1. Sr2SnS4 (No. 62): HSE theoretical band gap 3.55 eV